First-principles data

According to PBE0-D3(BJ)//ωB97X-D3(BJ), the reactant complex of the gas-phase reaction Ru(EtCp)2 + C6H5OH → Ru(OC6H5)(EtCp) + EtCpH (singlet; second reactant: a molecular model of a phenolic hydroxyl; surface modeled: an oxidised carbon mask, or a resist; EtCpH: 1-ethylcyclopentadiene) (remark: not checked against measurements) has a relative enthalpy at 298 K (vs. separated reactants) of -32.7 kJ/mol.
At the HSE06 + transition-state theory with a kT/h prefactor level, a regular O atom near the interface of amorphous Al2O3 on bixbyite In2O3(001) (1.2 Å into the amorphous Al2O3 from interface 1, total charge +1, reaction: O-H → H on another O, sought towards the channel's middle) (remark: one path at one site in one model; not checked against measurements) shows a common logarithm of the forward rate coefficient in s⁻¹, with zero-point correction, at 125 °C of -2.1 and a common logarithm of the forward rate coefficient in s⁻¹, with zero-point correction, at 400 °C of 4.3.
At the DLPNO-CCSD(T)/CBS//B3LYP-D4 plus ωB97M-V/SMD solvation level, the aqueous cleavage of the Si-O bond of Si(OSiH3)2(CH3)-OSiH3 (a cluster model of a low-k organosilicate) by HF2⁻ (3 further explicit waters, etchant at 1 mol/L, associative path) (remark: this method missed its lab check; the change with temperature is unreliable) shows a log10(k_Eyring/s⁻¹) per bond at 80 °C with 1 mol/L etchant of 0.7.
According to RPBE//rev-vdW-DF2, splitting of chemisorbed TiF4 into adsorbed TiF3 and a fluorine adatom on Si-terminated C54-type TiSi2(111) (remark: this method puts whole depositions too far uphill) has a reaction energy for separately adsorbed reactants and products of 0.09 eV.
At the r2SCAN+rVV10 level, rock salt Al0.75Sc0.25N with Zn on 8.33% of the cation sites and O on 8.33% of the anion sites (stress-free, one quasi-random Al32Sc12Zn4N44O4 cell) shows a cell volume normalised by the number of cation sites of 18.37 Å³.
At the r2SCAN level, the point defect Si_Mo in AlMo3 [Pm-3n] (remark: not checked against measurements) shows a ΔEf relative to the most stable Si site (Mo-rich limit set by E_f = 0 for a native defect) of 3.41 eV, a ΔEf relative to the most stable Si site (Al-rich limit set by E_f = 0 for a native defect) of 0.65 eV and a defect formation energy relative to the lowest-energy Si site, with chemical potentials halfway between their extremes of 2.03 eV.
According to r2SCAN, an In atom (bonded to 5 O; 3.64 Å from the defect) at an O vacancy holding one H (charge -1; as H on metal; the missing O was bonded to 3 In; nearest metals In at 1.4 Å, In at 2.1 Å, In at 2.3 Å, Zn at 2.9 Å and Zn at 3.3 Å) in amorphous In-Ga-Zn-O (In:Ga:Zn = 4:2:3) (remark: not checked against measurements; a learned potential made the glass; it may ionize in a larger cell; metals trap two of the electrons, and in HSE06 such forms are almost never as stable as charge +1; without the cell's charged background, about 0.2 eV higher per unit of positive charge; with the core hole its sign may differ) has an initial-state In 1s core-level binding energy shift relative to the In average in the defect-free film of -0.19 eV and a change in the atom's initial-state In 1s binding energy on introducing the defect of 0.00 eV.
At the r2SCAN+rVV10 level, polar o-HfO2 with 12.5% of the cations replaced by Te (zero stress, single Hf28Te4O64 SQS, single domain, axis 1 ∥ long axis, axis 3 ∥ P (fluorite reference)) (remark: not checked against measurements) shows an e31 of -1.55 C/m², an e32 of -1.06 C/m², an e15 of -0.41 C/m² and an e24 of 0.62 C/m².